Computed values

[RPBE ΔSCF on r²SCAN+rVV10 geometries] bare TiN(100) surface, surface Ti atom (bonded to 5 N, and to N of the adsorbate; 0.1 Å above the adsorbate-free surface's top heavy atom) beside the adsorbed product of the step HfCp(NMe2)3 → Hf(C5H5)(NMe2)2* + NMe2*, coverage 0.86 per nm² (remark: its lab check passed, but had no case like this; the program warned about the relaxation's electronic state; the product may have lower forms): Ti 2p3/2 CLS relative to the substrate component = 0.41 eV
[PBEsol ΔSCF on r²SCAN+rVV10 geometries] bare anatase TiO2(101), surface Ti atom (bonded to 5 O, and to Cl of the adsorbate; 0.7 Å below the adsorbate-free surface's top heavy atom; one of 3 alike) beside the adsorbed product of the step HfCl4 → HfCl3* + Cl*, coverage 0.86 per nm² (remark: its lab check passed, but had no case like this; the product may have lower forms; less sure, as electrons probably drifted into a level that the hole pulls down; less sure for a transition metal in a compound): Ti 2p3/2 CLS relative to the substrate component = 0.04 eV
[PBEsol ΔSCF on r²SCAN+rVV10 geometries] bare Mo(110), Ti atom (in Cl3Ti; bonded to 3 Cl, and to 3 Mo of the surface) of the adsorbed product of the step TiCl4 → TiCl3* + Cl*, coverage 0.89 per nm² (remark: not checked against measurements; the product may have lower forms; less sure for a transition metal in a compound): Ti 2p3/2 binding energy shift relative to Ti bonded to 4 Cl in gas-phase TiCl4, with the work function of the adsorbate-free surface added = -5.71 eV
[RPBE ΔSCF on r²SCAN+rVV10 geometries] clean Ru(0001), Ti atom (in Cl2Ti; bonded to 2 Cl, and to 4 Ru of the surface) of the adsorbed product of the step TiCl3* → TiCl2* + Cl* (earlier: TiCl4 dissociates at its bond to Cl), coverage 0.99 per nm² (remark: not checked against measurements; the product may have lower forms; less sure for a transition metal in a compound): Ti 2p3/2 binding energy shift relative to Ti bonded to 4 Cl in gas-phase TiCl4, with the work function of the adsorbate-free surface added = -5.49 eV
[r²SCAN ΔSCF on r²SCAN+rVV10 geometries] clean (001)-oriented C54 TiSi2 surface, surface Ti atom (bonded to 6 Si, and to O and C of the adsorbate; 0.1 Å above the adsorbate-free surface's top heavy atom) beside intact adsorbed CO, coverage 0.64 per nm² (remark: its lab check passed, but had no case like this; the thin slab distorts; the surface is metastable, as it has a lower form): Ti 2p3/2 CLS relative to the substrate component = 0.75 eV, initial-state component of the Ti 2p3/2 binding energy shift with respect to the substrate line = 1.01 eV, Ti 2p3/2 core-level shift from the substrate line (final-state part only) = -0.26 eV
[HSE06 ΔSCF on r²SCAN+rVV10 geometries] OH-terminated amorphous Al2O3 (7.2 OH nm⁻²), Ti atom (bonded to 4 F, and to 3 O of the surface) of intact adsorbed TiF4, coverage 0.90 per nm² (remark: not checked against measurements; one small patch, and a learned potential made the glass; the surface is metastable, as it has a lower form; partly dissociated, with a bond stretched by over 18%; a bond of the surface opens; less sure, as electrons probably drifted into a level that the hole pulls down; less sure for a transition metal in a compound): titanium 2p3/2 core-electron binding energy shift (ΔCEBE) from Ti bonded to 4 F in gaseous TiF4 = -3.20 eV
[r²SCAN ΔSCF on r²SCAN+rVV10 geometries] bare TiC(100) surface, surface Ti atom (bonded to 5 C; 0.1 Å below the surface's top heavy atom; one of 13 alike) (remark: its lab check passed, but had no case like this): Ti 2p3/2 CLS relative to the substrate component = -0.18 eV, initial-state component of the Ti 2p3/2 binding energy shift with respect to the substrate line = -0.03 eV, Ti 2p3/2 core-level shift from the substrate line (final-state part only) = -0.15 eV
[PBEsol ΔSCF on r²SCAN+rVV10 geometries] β-Si3N4(0001) surface with 6.0 NH2 and 6.0 NH groups per nm², Ti atom (in C4H14N3Ti; bonded to 3 N, and to N of the surface) of the adsorbed product of the step N-Ti(NMe2)3* + NH3 → N-Ti(NH2)(NMe2)2* + HNMe2 (earlier: Ti(NMe2)4 binds at N-H and loses NMe2 as HNMe2), coverage 0.67 per nm² (remark: not checked against measurements; the product may have lower forms; less sure, as electrons probably drifted into a level that the hole pulls down; less sure for a transition metal in a compound): core-level Ti 2p3/2 binding-energy shift (relative to Ti bonded to 4 N in gaseous Ti(NMe2)4) = -0.59 eV